At the r2SCAN level, antimony incorporated on the tellurium sublattice (Sb_Te) (site 2 of 2) in ordered PtS0.5SeTe0.5 (Pm, No. 6) (1 in 4) (remark: doubtful: it includes the strain energy of another functional's geometry) shows an energy of substitution of 0.11 eV.

According to rMS-RPBEl, magnesium incorporated on the bismuth sublattice (Mg_Bi) (site 2 of 2) in Pd3Bi (Pmma, No. 51) (1 in 8) has an energy of substitution of -0.98 eV.

According to HSE06, scandium on a lattice site (Sc_Ti) (14-fold site) in titanium (Ti) (P6/mmm, No. 191) (1 in 36) (remark: doubtful: it includes the strain energy of another functional's geometry) has an energy of substitution of 0.28 eV.

According to MACE-MPA-0+D3(BJ) (machine-learned potential), yttrium incorporated on the scandium sublattice (Y_Sc) in ScBr2I (C2/m, No. 12) (1 in 8) has an energy of substitution of -0.62 eV.

At the r2SCAN level, Zn substituting for Cr in MgCr2Te4 (I41/amd) (1 in 8) (remark: doubtful: it includes the strain energy of another functional's geometry) shows an energy of substitution of 1.08 eV.

According to PBEsol, nickel incorporated on the zinc sublattice (Ni_Zn) (site 4 of 5) in Sr2PtZn7 (C222, No. 21) (1 in 21) (remark: doubtful) has an energy of substitution of 0.27 eV.

At the HSE06 level, palladium incorporated on the copper sublattice (Pd_Cu) in LaCu2Al3 (P6/mmm, No. 191) (1 in 18) (remark: doubtful: it includes the strain energy of another functional's geometry) shows an energy of substitution of -1.67 eV.

At the LDA level, C substituting for Si (next to 2 Ge and 2 Sn) in Sn3Ge3Si2 (Pmm2) (1 in 8) (remark: doubtful: it includes the strain energy of another functional's geometry) shows an energy of substitution of 2.69 eV.

According to r2SCAN, scandium incorporated on the gold sublattice (Sc_Au) in α-TiAu (1 in 16) has an energy of substitution of 1.07 eV.

According to SevenNet-l3i5+D3(BJ) (machine-learned potential), nitrogen incorporated on the oxygen sublattice (N_O) in ordered K0.25Li0.75TaO3 (Im-3, No. 204) (1 in 24) has an energy of substitution of 5.29 eV.

At the vdW-DF-C09 level, Al substituting for Ir in Ca4IrO6 (R-3c) (1 in 4) (remark: doubtful: it includes the strain energy of another functional's geometry) shows an energy of substitution of -5.34 eV.

According to MACE-MPA-0 (machine-learned potential), palladium incorporated on the cobalt sublattice (Pd_Co) (11-fold site) in CaCo6As4 (P-6m2, No. 187) (1 in 18) has an energy of substitution of 0.12 eV.

At the PET-OMAD-S (machine-learned potential) level, tin incorporated on the antimony sublattice (Sn_Sb) (site 2 of 4) in ordered Ga0.125Al0.875As0.5Sb0.5 (R3m, No. 160) (1 in 12) shows an energy of substitution of 0.77 eV.

According to r2SCAN+SOC, cadmium incorporated on the titanium sublattice (Cd_Ti) (7-fold site) in Ti3B4 (C2/m, No. 12) (1 in 15) (remark: doubtful: it includes the strain energy of another functional's geometry) has an energy of substitution of 3.91 eV.

At the HSE06 level, Cd substituting for Mg (10-fold site) in Mg5YPt (Cmcm) (1 in 30) shows an energy of substitution of -0.26 eV.

According to PBEsol, Sb substituting for Sn (site 1 of 6) in Sn3Ge2 (C2) (1 in 18) has an energy of substitution of 0.30 eV.